Crystal, Space group, System, Method, Remark, Result
IrCr2V8, C2/m, -, r²SCAN, -, average QTAIM charge of V 0.41 e; average QTAIM charge of Cr -0.50 e; average QTAIM charge of Ir -2.27 e
C4H5AgN2, P2_1/c, -, r²SCAN+rVV10, -, shear modulus μ 14.8 GPa; elastic modulus 36.8 GPa; Poisson ratio 0.25; mass density 2.69 g/cm^3; bulk modulus of elasticity 18.2 GPa; universal anisotropic index 4.5
MnPd2Te2, Ibam, -, r²SCAN, -, max. atomic-sphere spin moment ms 3.95 Bohr magnetons
In4BiTe2, C2/m, -, r²SCAN+rVV10, -, mean atoms-in-molecules (AIM) basin volume for In 28.1 Å3; mean atoms-in-molecules (AIM) basin volume for Bi 37.7 Å3; mean atoms-in-molecules (AIM) basin volume for Te 39.3 Å3
CuFe4Zr, F-43m, -, r²SCAN, -, average QTAIM charge of Zr 1.51 e; average QTAIM charge of Fe -0.30 e; average QTAIM charge of Cu -0.30 e
SnGaAu2Ca, P4/nmm, 119Sn Mössbauer effect, r²SCAN, -, Sn Mössbauer shift δ (w.r.t. CaSnO3 or SnO2) 2.18 mm/s; quadrupolar splitting for Sn 0.80 mm/s; electric field gradient Vzz at Sn -9.69 ×10²¹ V/m²; ηQ(Sn) 0.00
Mg3Tl5Br12, P-62m, -, r²SCAN+rVV10, -, N(EF) 0.31 per eV per atom
GaNi6Zr, P4/mmm, -, r²SCAN, "metallic, and in good metals electrons carry most of the heat", ratio of bulk modulus to shear modulus 2.33; longitudinal wave speed cL 5.87 km/s; shear wave velocity 3.07 km/s; average elastic wave velocity vm 3.43 km/s; Debye temperature θD 447 K; theoretical minimum κL 1.3 W/m-K
SnPt6Cr, P4/mmm, -, r²SCAN, -, CIELAB lightness L* 81; CIELAB red-green coordinate a* 3; b* (CIELAB color) -3; chroma C* 4
InRhLa, P2_1/m, -, r²SCAN, -, maximum ρλ over the transport axes 50.0 ×10⁻¹⁶ Ω m²
Sn4Ni4Sc3, Immm, -, r²SCAN, -, calculated VBM–CBM gap 0.00 eV
SrSnCl4, I-4m2, -, r²SCAN+rVV10, -, electric field gradient Vzz at Sr 0.35 ×10²¹ V/m²; ηQ(Sr) 0.00; Sr NQCC (absolute value) 2.60 MHz; max. NQR freq. (Sr) 0.433 MHz; electric field gradient Vzz at Sn -0.93 ×10²¹ V/m²; ηQ(Sn) 0.00